With PET-OMat-S (machine-learned potential), we obtain for Zr10Mo10B2C13 [P1] (dopants on mutually distant sites) (remark: doubtful: the cells may differ in a second way, such as a distortion that only some of them made, so their differences needn't come from the stated change) a pair association energy (negative favors association) of 0.332 eV. Calculations on Ba2Ga4PSe7 [P1] (intermediate defect pair) with r2SCAN yield a pair association energy (negative favors association) of -0.976 eV. Calculations on Pt5Se7STe2 [P-1] (close pair) with vdW-DF2 (remark: doubtful: it includes the strain energy of another functional's geometry) yield a pair association energy (negative favors association) of -0.007 eV. Calculations on Hf2W10Mo9C21 [P31m] (near pair) with PET-MAD-S 1.6 (machine-learned potential) yield a pair association energy (negative favors association) of 0.329 eV. With HSE12s, we obtain for Ta7MoSi4 [C2] (middle pair) (remark: doubtful: it includes the strain energy of another functional's geometry) a pair association energy (negative favors association) of -0.088 eV. With HSE06, we obtain for In5Al2SiSb6 [P1] (dopants on mutually distant sites) (remark: doubtful: it includes the strain energy of another functional's geometry) a pair association energy (negative favors association) of 0.124 eV. Calculations on Hf4Ti4Al15Ga [Imm2] (near pair) with PET-MAD-S 1.6 (machine-learned potential) yield a pair association energy (negative favors association) of 0.038 eV. With HSE06, we obtain for Nb2Mo16C9 [Cm] (dopants on mutually distant sites) (remark: doubtful: it includes the strain energy of another functional's geometry) a pair association energy (negative favors association) of 0.007 eV. Calculations on Li3Ta3O8N [P1] (intermediate defect pair) with r2SCAN (remark: doubtful: the reference from which the result counts may be unsound) yield a pair association energy (negative favors association) of -1.009 eV. With PET-OMAD-S (machine-learned potential), we obtain for Ta12Ag2Ir13 [Fmm2] (intermediate defect pair) (remark: doubtful: the cells may differ in a second way, such as a distortion that only some of them made, so their differences needn't come from the stated change) a pair association energy (negative favors association) of 0.014 eV. Calculations on Mg7CuSi4 [Pm] (dopants on mutually distant sites) with PBEsol (remark: doubtful) yield a pair association energy (negative favors association) of -0.082 eV. With LDA, we obtain for HfZr7S4 [C2/m] (near pair) (remark: doubtful: it includes the strain energy of another functional's geometry) a pair association energy (negative favors association) of -0.010 eV. Calculations on Ta5MoIr6 [Cm] (intermediate defect pair) with HSE06 (remark: doubtful: it includes the strain energy of another functional's geometry) yield a pair association energy (negative favors association) of 0.096 eV. With SevenNet-l3i5 (machine-learned potential), we obtain for Ca6Mg3Cu10Au2Ga9 [C222] (near pair) a pair association energy (negative favors association) of 0.023 eV. Calculations on Mg2Zr4In9Pb [P1] (dopants on mutually distant sites) with PET-OMAD-S (machine-learned potential) yield a pair association energy (negative favors association) of -0.034 eV. With r2SCAN, we obtain for Ba5CaSi12 [R3m] (intermediate defect pair) (remark: doubtful: the result may have an error that comes from the set-up or the analysis) a pair association energy (negative favors association) of -0.025 eV.